Calculated properties

Task: estimate the transition-state theory on r2SCAN+rVV10 result for the reaction MoCl5 → MoCl5* (between the inhibitors) at a full inhibitor layer of CF3C2H4SH (bound by CF3C2H4SH → C3H4SF3* + ½ H2; 6.1 per nm²), less one molecule per cell, on bare W(110) surface (supercell area 1.48 nm², p_gas = 10 Pa) (remark: not checked against measurements; from a constrained structure, not a true saddle; the inhibitors move aside, over an unknown barrier; the reference layer relaxed to a lower form; the top may be a constrained point on the way into the layer; with estimated vibrations).
Answer: log10 of the attempt frequency for reaction from the adsorbed state in s⁻¹ at 400 °C 11.8 and log10[k(400 °C)/s⁻¹] for the adsorbed precursor state reacting 3.0

Q: What does transition-state theory on optB88-vdW//r2SCAN+rVV10 give for the reaction Ru(EtCp)(NC4H4) → Ru(EtCp)* + NC4H4* (Ru(EtCp)(NC4H4) = (ethylcyclopentadienyl)(pyrrolyl)ruthenium) at a full inhibitor layer of butanethiol (bound by BuSH → C4H9S* + ½ H2; 5.6 per nm²) on bare TiN(100) (1.78 nm² cell, gas at 10 Pa) (remark: not checked against measurements; from a constrained structure, not a true saddle; its electronic state is in doubt; the inhibitors move aside, over an unknown barrier; the reference layer relaxed to a lower form; with estimated vibrations)?
A: The log10[k(250 °C)/s⁻¹] for the adsorbed precursor state reacting is -53.7.

Task: estimate the transition-state theory on optB88-vdW//r2SCAN+rVV10 result for bis(ethylcyclopentadienyl)ruthenium adsorbed on a full inhibitor layer of (dimethylamino)trimethylsilane (bound by SiMe3(NMe2) → SiC5H14N* + ½ H2; 2.2 per nm²) on bare Ru(10-10) (0.92 nm² cell, gas at 10 Pa) (remark: not checked against measurements; its electronic state is in doubt; r2SCAN+rVV10's magnetism here may be an artefact; with estimated vibrations).
Answer: log10 of the fractional coverage of physisorbed or chemisorbed intact molecules in equilibrium with the gas at 250 °C, not counting reactions -2.3

Task: estimate the transition-state theory on ωB97M-V//r2SCAN+rVV10 result for the reaction [C4H9S]* + LaCp3 → C5H5* + [C4H9S]La(C5H5)2* (LaCp3 = tris(cyclopentadienyl)lanthanum) at a full inhibitor layer of butanethiol (bound by BuSH + OH* → C4H9S* + H2O; 3.3 per nm²) on a-HfO₂ slab with 6.7 surface OH per nm² (supercell area 1.19 nm², p_gas = 10 Pa) (remark: not checked against measurements; an unconfirmed saddle; in the adsorbed product the ligand only bridges to the surface; one patch of a glass that a learned potential made; with estimated vibrations).
Answer: base-10 logarithm of the reverse rate coefficient in s⁻¹ at 250 °C 7.1

Q: What does transition-state theory on optB88-vdW//r2SCAN+rVV10 give for the reaction O-[C10H23Si]* + HfCp(NMe2)3 → O-Hf(C5H5)(NMe2)2* + [C10H23Si]NMe2 (HfCp(NMe2)3 = (cyclopentadienyl)tris(dimethylamido)hafnium) at a full inhibitor layer of (dimethylamino)dimethyl(octyl)silane (bound by SiMe2(nOct)(NMe2) + H* → SiC10H23* + C2H7N; 2.8 per nm²), less one molecule per cell, on amorphous SiO2 with 4.1 OH per nm² (1.45 nm² cell, gas at 10 Pa) (remark: not checked against measurements; one patch of a glass that a learned potential made; the reference layer relaxed to a lower form; the slab has a lower form; with estimated vibrations)?
A: The log10[k(250 °C)/s⁻¹] for the adsorbed precursor state reacting is -19.1.

Q: What does rev-vdW-DF2//r2SCAN+rVV10 give for the reaction [C4H3S]* + Ru(tmm)(CO)3 → [C4H3S]Ru(tmm)(CO)2* + CO (Ru(tmm)(CO)3 = tricarbonyl(trimethylenemethane)ruthenium) at a full inhibitor layer of thiophene (bound by thiophene → C4H3S* + ½ H2; 4.7 per nm²), less one molecule per cell, on bare Cu(111) surface (lateral cell area: 1.48 nm²) (remark: not checked against measurements; an unconfirmed saddle)?
A: The apparent activation energy relative to the separated reactants is 1.49 eV and the E_TS − E_IS, with the adsorbed state as initial state (IS) is 2.05 eV.